HfRhGe (#189), +1% biaxial strain in the (0001) plane | r²SCAN | computed energy gap: 0.00 eV
Cs4PbSnSe6 (Cm), +2% biaxial strain in the (001) plane | HSE06@PBE | computed energy gap: 1.92 eV
Ag3CdNiSe4 (P-43m), spins alternating (110) planes | PBEsol | computed energy gap: 0.00 eV
w-BN (P63mc), +2% biaxial strain in the (11-20) plane, other dimensions held | HSE06@PBE | computed energy gap: 6.55 eV; vs experimental value: unstrained BN (hexagonal, P63/mmc): band gap = 5.8 eV (direct)
TaNbS$_2$Se$_2$, ultrathin sheet | r²SCAN | computed energy gap: 0.00 eV
Sc$_4$SeTe$_5$ (#8) | vdW-DF-C09 | computed energy gap: 0.41 eV
Cu$_2$GaAlS$_4$ (#82), +1.5% biaxial strain in the (001) plane | vdW-DF2 | computed energy gap: 0.80 eV
Sn$_3$Ge$_3$N$_8$ (#174), +2% uniaxial strain along [1-100] | HSE06@PBE | computed energy gap: 1.92 eV
calcium lanthanum sulphide (CaLa$_2$S$_4$) (#122), -2% biaxial strain in the (001) plane | HSE06@PBE | computed energy gap: 2.96 eV; vs experimental value: unstrained CaLa2S4 (Th3P4 type, I-43d): band gap = 2.7 eV (powder)
InGaSe2 (Cm) | PBEsol | computed energy gap: 0.33 eV
CuAlSb$_2$P$_2$ (#5), on the lattice of CuAlAs2P2 | PBEsol (remark: doubtful: the gap is so narrow that the bands may be crossed or inverted) | computed energy gap: 0.12 eV
Mn$_6$InSn (#187) | SCAN (remark: not the ground state) | computed energy gap: 0.00 eV
Na$_2$CdSe$_2$O$_6$ (#166) | PW91 | computed energy gap: 3.66 eV
Li2SiO3 (Cmc21), -3.6% biaxial strain in the (001) plane | rev-vdW-DF2 | computed energy gap: 5.38 eV
KAu$_3$S$_2$ (#12) | PBE | computed energy gap: 1.25 eV
Pb$_2$BiNbO$_6$ (#38) | HSE06@PBE | computed energy gap: 2.56 eV
HfSiO4 (Cmmm) | B3LYP | computed energy gap: 3.96 eV; vs experimental value: HfSiO4 (amorphous): band gap = 6.0 eV
Cs2SiCl2F4 (I4/mmm), -0.5% biaxial strain in the (110) plane | HSE06@PBE | computed energy gap: 7.00 eV
silicon(IV) oxide (SiO$_2$) (#180), -2% biaxial strain in the (10-10) plane | PBE | computed energy gap: 5.66 eV; vs experimental value: unstrained SiO2 (quartz, P3121): band gap = 9.0 eV (approximate)
rock-salt calcium monoselenide | PBEsol | computed energy gap: 1.88 eV; vs experimental value: band gap = 3.85 eV (NaCl type, single crystal, 2 K, indirect, X conduction band to Gamma valence band)
BiSbSeTe$_2$ (#160) | PBE0@PBE | computed energy gap: 0.24 eV
Pt$_4$SiGe$_3$ (#6), +3% biaxial strain in the (001) plane | PBEsol | computed energy gap: 0.00 eV
copper thiogallate (CuGaS$_2$) (#25) | HSEsol | computed energy gap: 1.70 eV; vs experimental value: CuGaS2 (chalcopyrite, I-42d): band gap = 2.43 eV (300 K)
HfMoS$_3$Te (#156), -1% biaxial strain in the (0001) plane | optB88-vdW | computed energy gap: 0.00 eV